Computed values

With r2SCAN+D3(BJ), we obtain for KIn2TaSe4 (I-42m) a formation energy of -0.81 eV/atom.
Calculations on ZrWN (P31m) with MACE-MPA-0 (machine-learned potential) yield a GH of 65.20 GPa, an E_VRH of 174.8 GPa, a C11 of 263.1 GPa, a C12 of 149.4 GPa, a C13 of 141.2 GPa and a C33 of 253.8 GPa.
With rev-vdW-DF2, we obtain for AuGeTe₄ (C2/m, #12) (+1.2% biaxial strain in the (010) plane) a density of states within about 0.2 eV of the Fermi energy of 0.581 states/eV per atom, a total energy per atom referenced to zero strain of 1.925 meV/atom and a direction-averaged in-plane stress σip (positive for tension) of 0.888 GPa.
With DFT-HSE06, we obtain for MoWNb₂ (P4mm, #99) a frequency of the lowest Γ-point optical mode (negative values denote imaginary frequencies) of 131.8 cm⁻¹.
Calculations on Ir₅Mn (Cmmm, #65) with WC yield a calculated electronic band gap of 0.00 eV.
Calculations on Zn₂Zr₃Hf (P4mm, #99) with DFT-PBEsol yield a bulk modulus B0 of 109 GPa.
With SevenNet-0 (machine-learned potential), we obtain for Ir3Au (R-3m) (+2% biaxial strain in the (0001) plane, other dimensions held) a total energy per atom referenced to zero strain of 21.82 meV/atom and a direction-averaged in-plane stress σip (positive for tension) of 10.79 GPa.
With DFT-r2SCAN, we obtain for Al₂ScN₃ (I-4m2, #119) a formation energy of -1.65 eV/atom.
Calculations on Cu₂LuLaO₂Se₂ (P4mm, #99) (+2% biaxial strain in the (100) plane) with r2SCAN+D4 (remark: without LO-TO splitting) yield an ω_max(Γ) of 496 cm⁻¹.
With rev-vdW-DF2, we obtain for SbAlF6 (R-3) (on the lattice of IrAlF6) a calculated electronic band gap of 4.26 eV.
Calculations on ScLiO2 (P63/mmc) with r2SCAN+D3(BJ)-ATM yield an average electron effective mass of 0.60 m_e.
Calculations on CoAl2 (Fm-3m) (on the lattice of PtAl2) with DFT-PBEsol yield a calculated electronic band gap of 0.00 eV.
Calculations on BeCd4Se3Te2 (Imm2) with DFT-HSE06 yield a lattice constant a of 4.273 Å, a lattice constant b of 4.307 Å, a lattice parameter c of 31.18 Å, a crystallographic density Dx of 5.503 g/cm3, a mean nearest-neighbour (NN) spacing of 2.616 Å and a minimum first-shell coordination distance d_min of Te of 2.501 Å.
Calculations on CsHF (C2/m, #12) (at 4.5 GPa) with DD-RSH-CAM yield a calculated electronic band gap of 10.46 eV.
Calculations on Cd₂ZnBeSeTe₃ (Amm2, #38) with DFT-HSE06 (remark: doubtful: it includes the strain energy of another functional's geometry) yield an energy relative to the composition-weighted average of BeZn₃SeTe₃ and BeCd₃SeTe₃ in their Amm2 forms of 8.000 meV/atom.
With MACE-MPA-0+D3(BJ) (machine-learned potential), we obtain for Mg₅Cd₂Se₇ (R3m, #160) a bulk modulus B0 of 49 GPa.